Simulation summary

Q: What does HSEsol give for vanadium incorporated on the Cd sublattice in CdHg2SeTe2 (#119) (1 in 5)?
A: The calculated gap between filled and empty levels is 0.078 eV, the net spin moment of the cell is 2.999 μB and the largest spin moment on one atom is 2.642 μB.

Task: estimate the SCAN0 result for the La(Ti) defect in TiGaF5 (#15) (1 in 4).
Answer: calculated gap between filled and empty levels 1.760 eV, net spin moment of the cell 1 μB and largest spin moment on one atom 0.857 μB

Q: What does HSE06 give for the Sb(Sn) defect in Cd3SnTe4 (#121) (1 in 4)?
A: The calculated gap between filled and empty levels is 0.000 eV.

Q: What does HSE06 give for the V(P) (q = 0) defect (site 1 of 2) in Ga4PAs3 (#6) (32-atom cell)?
A: The calculated gap between filled and empty levels is 0.000 eV.

Task: estimate the mBEEF result for Ba2MnWO6 (I4/mmm) (remark: not the ground state).
Answer: calculated gap between filled and empty levels 0.825 eV

Q: What does r2SCAN give for the Bi(Cd) defect in Cd2Sn2PSb3 (#5) (25% Bi)?
A: The calculated gap between filled and empty levels is 0.000 eV.

Task: estimate the r2SCAN result for a neutral Sb-on-In antisite (site 1 of 3) in In3AlSb4 (P3m1) (32-atom cell).
Answer: calculated gap between filled and empty levels 0.000 eV

Task: estimate the HSE06 result for the V(Sb) (q = 0) defect (site 2 of 3) in In4Ga2As3Sb3 (#156) (36-atom cell) (remark: doubtful: the moment doesn't fit the electron count, so bands are partly filled on this k-mesh).
Answer: calculated gap between filled and empty levels 0.000 eV, net spin moment of the cell 2.5 μB and largest spin moment on one atom 0.154 μB

Q: What does r²SCAN+rVV10 give for the P(O) defect (5-fold site) in orthorhombic calcium titanium trioxide (1 in 24)?
A: The calculated gap between filled and empty levels is 0.664 eV.

Q: What does HSE06 give for the Ge(P) defect in Ag2CuPSe4 (#82) (1 in 5)?
A: The calculated gap between filled and empty levels is 0.000 eV.

Q: What does HSEsol give for vanadium incorporated on the Nb sublattice in Nb3Ga2C (#213) (1 in 12)?
A: The calculated gap between filled and empty levels is 0.000 eV.

Task: estimate the SCAN+rVV10 result for Pb substituting for Al in Ga3AlN2P2 (Amm2) (1 in 4).
Answer: calculated gap between filled and empty levels 0.000 eV

Task: estimate the PBEsol result for the S(i) (q = 0) defect in La2GeS5 (#55) (32-atom cell).
Answer: calculated gap between filled and empty levels 0.030 eV

Q: What does B1WC give for the Ni(Sc) defect (site 2 of 2) in Sc2S3 (discandium trisulfide) (#70) (1 in 16)?
A: The calculated gap between filled and empty levels is 0.731 eV, the net spin moment of the cell is 1 μB and the largest spin moment on one atom is 0.939 μB.

Q: What does HSE06 give for Sb substituting for Se in CdAl4P4Se (R3m) (1 in 4)?
A: The calculated gap between filled and empty levels is 0.000 eV.

Q: What does DD-r²SCANH give for Zn substituting for In in Rb2NaInI4 (P2/m) (1 in 4)?
A: The calculated gap between filled and empty levels is 2.417 eV, the net spin moment of the cell is 1 μB and the largest spin moment on one atom is 0.591 μB.

Task: estimate the HSE06 result for the Al(i) (q = 0) defect in In2Al4P5Sb (#156) (36-atom cell).
Answer: calculated gap between filled and empty levels 0.000 eV

Task: estimate the HSE06 result for the H(i) (q = 0) defect in NaLa2FeO6 (#148) (30-atom cell).
Answer: calculated gap between filled and empty levels 1.125 eV, net spin moment of the cell 8 μB and largest spin moment on one atom 2.779 μB

Task: estimate the HSE12s result for Bi substituting for Cr in 2H-CrS2 (P63/mmc) (1 in 8) (remark: doubtful: the moment doesn't fit the electron count, so bands are partly filled on this k-mesh).
Answer: calculated gap between filled and empty levels 0.000 eV, net spin moment of the cell 15.5 μB and largest spin moment on one atom 3.019 μB

Task: estimate the LDA result for the Ga(Sb) defect (6-fold site) in Sb4Te3 (#166) (1 in 16).
Answer: calculated gap between filled and empty levels 0.000 eV

Q: What does HSE06+D3(BJ) give for Sb substituting for Sn (next to 4 S and 2 Se) in HfSnS2Se2 (C2/m) (1 in 4) (remark: doubtful: the cell isn't fully relaxed)?
A: The calculated gap between filled and empty levels is 0.000 eV, the net spin moment of the cell is 0.500 μB and the largest spin moment on one atom is 0.100 μB.

Task: estimate the r²SCAN+rVV10 result for Sn6GeSi5 (#156).
Answer: calculated gap between filled and empty levels 0.000 eV

Task: estimate the r²SCAN+rVV10 result for vanadium incorporated on the Sc sublattice in YScO2 (#166) (1 in 7) (remark: doubtful: the moment doesn't fit the electron count, so bands are partly filled on this k-mesh).
Answer: calculated gap between filled and empty levels 0.000 eV

Task: estimate the r2SCAN result for the O(N) defect (next to 1 Ga and 3 In) in In2GaN3 (#20) (1 in 12).
Answer: calculated gap between filled and empty levels 0.000 eV and calculated widest gap near the Fermi level 0.201 eV

Task: estimate the HISS result for the Ti(Bi) defect in Bi2MoO6 (#136) (1 in 8).
Answer: calculated gap between filled and empty levels 1.900 eV, net spin moment of the cell 1 μB and largest spin moment on one atom 0.568 μB

Task: estimate the r²SCAN+D4 result for the Cu(Ga) (q = 0) defect in CuCd2GaS4 (#8) (32-atom cell).
Answer: calculated gap between filled and empty levels 0.000 eV

Q: What does optB88-vdW give for Ga14PbAs12Sb3 (Cm)?
A: The calculated gap between filled and empty levels is 0.000 eV.

Task: estimate the HSE06 result for the V(O) (q = 0) defect (next to 1 Mn and 1 Nb) in Ba3MnNb2O9 (barium manganese niobate) (#164) (30-atom cell).
Answer: calculated gap between filled and empty levels 0.000 eV, net spin moment of the cell 8 μB and largest spin moment on one atom 4.525 μB

Task: estimate the HSE06 result for the V(Ca) (q = 0) defect in a sheet of CaMnCl6 (32-atom cell).
Answer: calculated gap between filled and empty levels 0.346 eV, net spin moment of the cell 12 μB and largest spin moment on one atom 3.042 μB

Task: estimate the r2SCAN result for the V(Si) (q = 0) defect (next to 4 Si) in Si4Ge3Sn (#38) (32-atom cell).
Answer: calculated gap between filled and empty levels 0.000 eV

Q: What does HSE06 give for the V(As) (q = 0) defect in Ga6N2P3As (#156) (48-atom cell)?
A: The calculated gap between filled and empty levels is 0.000 eV.

Task: estimate the optB86b-vdW+U result for V substituting for Mg in MgO (Fm-3m) (1 in 27).
Answer: calculated gap between filled and empty levels 2.346 eV